Computed values

alpha-aluminum fluoride (10-14), terminated by F over AlF by r2SCAN -> calculated Eg,surf 6.99 eV